1. tetragonal PbSnSe2(101) slab (space group P4/nmm, #129), film 8.0 angstroms in thickness: HSE03 electron affinity (EA) 3.40 eV
2. monoclinic Cd4Sn2SeS7 (space group Pm, #6): MS2 (remark: doubtful: it includes the strain energy of another functional's geometry) ΔHf -0.52 eV atom⁻¹